First-principles data

Compound & System & Functional & Remark & Result \\
\hline
clean copper (111) surface & ordered monolayer of the thiol C6HF5S (R-SH → RS* + ½ H2, R = pentafluorophenyl) & rev-vdW-DF2 & not checked against measurements; without the metal adatoms that real thiolates bind; a small difference, which magnifies errors & reaction energy per added molecule (on going from 2.60 to 3.04 per nm², negative if favourable) -1.9 eV; reaction energy per added molecule (on going from 3.04 to 3.64 per nm², negative if favourable) -0.6 eV \\
pristine Mo(110) & inhibitor layer of pyrrole (bound by pyrrole → C4H4N* + ½ H2), cell footprint 1.54 nm² & rev-vdW-DF2//r2SCAN+rVV10 & r2SCAN+rVV10 missed its lab check on layers' densities and losses & reaction energy per added molecule (from 0 to 0.7 per nm²) -1.95 eV; reaction energy per added molecule (from 0.7 to 1.3 per nm²) -2.00 eV; reaction energy per added molecule (from 1.3 to 2 per nm²) -2.05 eV; reaction energy per added molecule (from 2 to 2.6 per nm²) -1.91 eV; reaction energy per added molecule (from 2.6 to 3.3 per nm²) -1.24 eV; reaction energy per added molecule (from 3.3 to 3.9 per nm²) -0.46 eV \\
monoclinic HfO₂(001) after amination to coverages of 3.8 nm⁻² bridging NH₂ and 3.8 nm⁻² bridging OH & inhibitor layer of butanethiol (bound by BuSH + NH2* → C4H9S* + NH3), cell footprint 1.06 nm² & optB88-vdW//r2SCAN+rVV10 & r2SCAN+rVV10 missed its lab check on layers' densities and losses; the slab has a lower form & reaction energy per added molecule (from 0 to 0.9 per nm²) -0.31 eV; reaction energy per added molecule (from 0.9 to 1.9 per nm²) -0.44 eV; reaction energy per added molecule (from 1.9 to 2.8 per nm²) -0.54 eV; reaction energy per added molecule (from 2.8 to 3.8 per nm²) -0.64 eV \\
pristine W(110) & inhibitor layer of methanesulfonic acid (bound by MeSO3H → CH3SO3* + ½ H2), cell footprint 1.48 nm² & r2SCAN+rVV10 & this method missed its lab check on layers' densities and losses & reaction energy per added molecule (from 0 to 0.7 per nm²) -2.69 eV; reaction energy per added molecule (from 0.7 to 1.3 per nm²) -2.71 eV; reaction energy per added molecule (from 1.3 to 2 per nm²) -2.62 eV; reaction energy per added molecule (from 2 to 2.7 per nm²) -2.67 eV; reaction energy per added molecule (from 2.7 to 3.4 per nm²) -2.84 eV; reaction energy per added molecule (from 3.4 to 4 per nm²) -2.82 eV \\
bare monoclinic WO3(001) & ordered monolayer of the sulfonic acid C18H38O3S (R-SO3H → RSO3* + H*, R = octadecyl, H* on a surface anion) & rev-vdW-DF2 & not checked against measurements; a small difference, which magnifies errors; at one density or more, protons moved, so the layer isn't quite the equation's product & reaction energy per added molecule (on going from 1.84 to 3.69 per nm², negative if favourable) -2.8 eV \\
pristine Ru(0001) & inhibitor layer of benzaldehyde (bound by benzaldehyde → C7H5O* + ½ H2), cell footprint 1.57 nm² & optB88-vdW//r2SCAN+rVV10 & r2SCAN+rVV10 missed its lab check on layers' densities and losses & reaction energy per added molecule (from 0 to 0.6 per nm²) -2.58 eV; reaction energy per added molecule (from 0.6 to 1.3 per nm²) -2.57 eV; reaction energy per added molecule (from 1.3 to 1.9 per nm²) -2.51 eV; reaction energy per added molecule (from 1.9 to 2.5 per nm²) -1.25 eV; reaction energy per added molecule (from 2.5 to 3.2 per nm²) -0.38 eV \\
pristine TiN(100) & ordered monolayer of the thiol C11H24OS (R-SH → RS* + ½ H2, R = 11-hydroxyundecyl) & optB88-vdW on rev-vdW-DF2 geometries & not checked against measurements; a small difference, which magnifies errors & reaction energy per added molecule (on going from 3.20 to 3.74 per nm², negative if favourable) -2.5 eV; reaction energy per added molecule (on going from 3.74 to 4.48 per nm², negative if favourable) -3.0 eV \\
bare α-Al2O3(0001) & ordered monolayer of the sulfonic acid C6H6O3S (R-SO3H → RSO3* + H*, R = phenyl, H* on a surface anion) & rev-vdW-DF2 & not checked against measurements; a small difference, which magnifies errors & reaction energy per added molecule (on going from 2.56 to 3.41 per nm², negative if favourable) -2.6 eV \\
amorphous SiO₂ with 4.1×10¹⁴ OH/cm² & inhibitor layer of 2,2,6,6-tetramethyl-3,5-heptanedione (enol) (bound by Hthd + OH* → C11H19O2* + H2O), cell footprint 1.45 nm² & rev-vdW-DF2//r2SCAN+rVV10 & r2SCAN+rVV10 missed its lab check on layers' densities and losses; one patch of a glass that a learned potential made; the slab has a lower form & reaction energy per added molecule (from 0 to 0.7 per nm²) -0.20 eV \\
bare Cu2O(111) & ordered monolayer of the carboxylic acid C3H6O2 (R-COOH → RCOO* + H*, R = ethyl, H* on a surface anion) & r2SCAN+rVV10 on rev-vdW-DF2 geometries & not checked against measurements; a non-stoichiometric surface may be more stable; a small difference, which magnifies errors; at one density or more, not every molecule is bonded to the surface; at one density or more, protons moved, so the layer isn't quite the equation's product; at one density or more, includes a rearrangement of the surface & reaction energy per added molecule (on going from 3.23 to 4.84 per nm², negative if favourable) -1.0 eV \\
amorphous TiO₂ with 4.1×10¹⁴ OH/cm² & inhibitor layer of pyridine (bound by pyridine + H* → C5H6N*), cell footprint 1.46 nm² & rev-vdW-DF2//r2SCAN+rVV10 & r2SCAN+rVV10 missed its lab check on layers' densities and losses; one more molecule would fit; one patch of a glass that a learned potential made & reaction energy per added molecule (from 0.7 to 1.4 per nm²) -0.97 eV; reaction energy per added molecule (from 1.4 to 2 per nm²) -0.71 eV \\
Si(100)-(2×1):Cl with one Cl per dimer atom & inhibitor layer of butanethiol (bound by BuSH + Cl* → C4H9S* + HCl), cell footprint 1.18 nm² & HSE06-D3(BJ)//r2SCAN+rVV10 & r2SCAN+rVV10 missed its lab check on layers' densities and losses; the full layer is unfavourable at 200 °C and 100 Pa; this layer may not form & reaction energy per added molecule (from 5.9 to 6.8 per nm²) 0.14 eV \\
a-Si₃N₄ surface bearing 4.3 NH₂ groups and 4.3 NH groups per nm² & inhibitor layer of 2,2,6,6-tetramethyl-3,5-heptanedione (enol) (bound by Hthd + NH2* → C11H19O2* + NH3), cell footprint 1.16 nm² & ωB97M-V//r2SCAN+rVV10 & r2SCAN+rVV10 missed its lab check on layers' densities and losses; one patch of a glass that a learned potential made; the slab has a lower form; this layer may not form & reaction energy per added molecule (from 0 to 0.9 per nm²) -0.70 eV; reaction energy per added molecule (from 0.9 to 1.7 per nm²) -0.76 eV; reaction energy per added molecule (from 1.7 to 2.6 per nm²) 3.15 eV \\